Crystal & Symmetry & Theory & Formation energy [eV/atom] \\
\hline
CoBe$_3$ & Fm$\bar{3}$m, No. 225 & r2SCAN+rVV10 & -0.13 \\